DFT results

## CHOH adsorbed on Mo(110) precovered with 7.1 CO per nm², 1.12 nm² cell
rev-vdW-DF2 results
remark: this method missed its lab check on clean surfaces; an adsorbed state may be short-lived
ΔΔE_ads vs. clean surface (positive = weaker binding): 0.18 eV